La-doped tetragonal (P42/nmc) Hf0.25Zr0.75O2 with La on 12.5% of cation sites and compensating vacancies on 3.12% of O sites, fully relaxed Zr21Hf7La4O62 supercell, one special quasi-random structure / r2SCAN+rVV10 (remark: the tetragonal cell is distorted, and is tetragonal only on average) / mean BEC of La 4.23 e / mean BEC of Zr 5.38 e / mean BEC of Hf 5.24 e / mean BEC of O -2.69 e
polar orthorhombic (Pca21) HfO2 with La on 6.25% of the cation sites and compensating vacancies on 1.56% of the O sites, with the dopants filling adjacent cation planes in turn, normal to the polar phase's b axis, stress-free, Hf30La2O63 cell / r2SCAN+rVV10 / mean BEC of La 4.27 e / mean BEC of Hf 5.18 e / mean BEC of O -2.60 e